| formula | symmetry | case | theory | remark | result | expt. |
|---|---|---|---|---|---|---|
| cubic TiRhCuGa | F$\bar{4}$3m, No. 216 | under biaxial strain of +1.2% in the (111) plane | DFT-PBEsol | without LO-TO splitting | maximum zone-center phonon frequency (no LO-TO splitting) 240 1/cm | - |
| ilmenite-type LN | - | under biaxial strain of +1% in the (11$\bar{2}$0) plane | MGGAC | - | theoretical electronic band gap 4.65 eV | unstrained LiNbO3 (R3c): optical gap = 3.7 eV (298 K) |
| hcp Ba | P63/mmc | started as Cmcm | OFR2 | - | average DOS within approximately ±0.2 eV of the Fermi level 1.683 states/eV per atom; energy relative to the body-centred cubic (bcc) structure 24.62 meV per atom | - |
| orthorhombic B$_5$As$_2$Sb$_3$ | Imm2, No. 44 | - | evGW0@PBEsol | - | theoretical electronic band gap 1.16 eV | - |
| rhombohedral Ti$_2$Cu$_2$C | R$\bar{3}$m, No. 166 | - | MACE-MPA-0 (machine-learned potential) | - | softest optical mode frequency at q = 0 (negative if unstable) 87.51 1/cm | - |
| rhombohedral MgCd$_3$Zn$_3$S$_7$ | R3m, No. 160 | - | r2SCAN+D4 | - | V/N 22.2 Å^3/atom | - |
| Pt2P3N | P21 | -1.5% uniaxial strain along [010] | MACE-MPA-0 (machine-learned potential) | - | V/N 14.4 Å^3/atom | - |
| tetragonal BaRuAs | P4/nmm, No. 129 | under biaxial strain of -1% in the (001) plane | LDA+SOC | - | average DOS within approximately ±0.2 eV of the Fermi level 0.695 states/eV per atom | - |
| orthorhombic Mg$_5$ZnO$_6$ | Amm2, No. 38 | - | DFT-PBEsol | - | formation energy per atom -2.54 eV atom⁻¹ | - |
| trigonal CaSn$_2$Se$_3$ | P$\bar{3}$m1, No. 164 | - | PET-OMAD-S (machine-learned potential) | - | softest optical mode frequency at q = 0 (negative if unstable) 50.98 1/cm; direction-averaged lattice contribution to the thermal conductivity at 300 K 1.364 W/(m K); κ$_L$ perpendicular to c at 300 K 1.382 W/(m K); c-axis component of the lattice thermal conductivity tensor at 300 K 1.326 W/(m K); direction-averaged lattice contribution to the thermal conductivity at 300 K with every element isotopically pure 1.372 W/(m K) | - |
| Zr3Ir6Fe2Co | C2/m | - | PET-OMat-S (machine-learned potential) | - | V/N 15.0 Å^3/atom | - |
| θ-tantalum mononitride | - | under biaxial strain of -1.5% in the (10$\bar{1}$0) plane | DFT-PBEsol | without LO-TO splitting | maximum zone-center phonon frequency (no LO-TO splitting) 589 1/cm | - |
| monoclinic gallium germanium telluride | C2/m, No. 12 | under uniaxial strain of +2.25% in the [100] direction, other dimensions fixed | hybrid DFT (HSE06) | - | theoretical electronic band gap 0.63 eV | - |
| Ba2SnPbO6 | Fm-3m | - | DFT (r2SCAN) | - | D$_{calc}$ 7.748 g/cc; average nearest-neighbor distance 2.251 Å; lattice parameter a 8.421 Å; mean Sn–neighbor distance (6 nearest neighbors) 2.057 Å; mean Pb–neighbor distance (6 nearest neighbors) 2.154 Å | - |
| MgTiRhGa | F-43m | - | RPA@r2SCAN | - | formation energy per atom -0.53 eV atom⁻¹ | - |
| cubic Ca$_7$MgSi$_4$ | P$\bar{4}$3m, No. 215 | - | PET-OMAD-S (machine-learned potential) | - | G$_{VRH}$ 23.80 GPa; modulus of elasticity (Hill average) 59.48 GPa; highest Γ-point phonon frequency of the simulation cell 248.9 1/cm; energy relative to the composition-weighted average of Mg$_2$Si and Ca$_2$Si in their Fm$\bar{3}$m forms 11.69 meV per atom; Poisson's ratio (Hill) 0.250; longitudinal acoustic velocity (polycrystalline average) 5.943 km s⁻¹ | - |
| trigonal Zn$_6$S$_3$SeTe$_2$ | P3m1, No. 156 | - | DFT-PBEsol | doubtful: the gap is so narrow that the bands may be inverted | electron band mass 0.10 m0 | - |
| hexagonal RuAl$_5$ | P$\bar{6}$2m, No. 189 | - | hybrid DFT (HSE06) | - | formation energy per atom -0.37 eV atom⁻¹ | - |
| tetragonal Hf$_2$RhNi | P4/mmm, No. 123 | - | optB86b-vdW | - | V/N 16.4 Å^3/atom | - |
| HfZr2ScGa4Sb4 | Imm2 | - | PET-OMAD-S (machine-learned potential) | - | formation energy per atom -0.49 eV atom⁻¹ | - |
| monoclinic Au$_2$AgCuIn$_2$ | C2, No. 5 | - | hybrid DFT (HSE06) | - | theoretical electronic band gap 0.00 eV | - |
| Ga4PAsSb2 | Pmm2 | - | DFT-PBEsol | - | V/N 24.8 Å^3/atom | - |
| tetragonal Mn$_2$AlGe | I4mm, No. 107 | [110] axis strained uniaxially by +2% | DFT-PBEsol | - | softest optical mode frequency at q = 0 (negative if unstable) 106.8 1/cm | - |
| V2Mn3Al | Cmmm | -0.8% uniaxial strain along [100] | r2SCAN+rVV10 | doubtful | average DOS within approximately ±0.2 eV of the Fermi level 0.341 states/eV per atom; spin polarisation near the Fermi level 61.19 %; largest local spin magnetic moment μ$_{spin}$ 3.114 μ_B | - |
| Ag2BeGeTe3Se | P1 | +1.5% biaxial strain in the (001) plane | DD-RSH-CAM | - | theoretical smallest valence-to-conduction band gap at the same k-point 1.387 eV | - |
| tetragonal HfSc$_3$Ga$_4$Sb$_4$ | I4mm, No. 107 | - | DFT (r2SCAN) | - | V/N 21.9 Å^3/atom | - |
| zircon lutetium orthovanadate | - | - | hybrid DFT (HSE06) | - | theoretical electronic band gap 4.59 eV | band gap = 3.8 eV (single crystal) |
| rhombohedral MgLaLuSiO$_6$ | R3, No. 146 | - | DFT (r2SCAN) | - | V/N 10.7 Å^3/atom | - |
| tetragonal La$_2$CuSiAl$_6$ | P4mm, No. 99 | - | DFT (r2SCAN) | - | V/N 19.9 Å^3/atom | - |
| monoclinic Cd$_3$Sn$_3$Bi$_2$AsSb$_3$ | Cm, No. 8 | - | hybrid DFT (HSE06) | - | formation energy per atom -0.01 eV atom⁻¹ | - |
| tetragonal Cd$_5$S$_3$Te$_2$ | I$\bar{4}$m2, No. 119 | [001] axis strained uniaxially by -2.25% | DFT (r2SCAN) | - | theoretical electronic band gap 1.01 eV | CdS0.6Te0.4 (alloy): optical gap = 1.54 eV (film, direct allowed transition, Tauc plot) |
| BaSrZr2O6 | Imm2 | on the lattice of BaSrPb2O6 | hybrid DFT (HSE06) | - | theoretical smallest valence-to-conduction band gap at the same k-point 4.887 eV | - |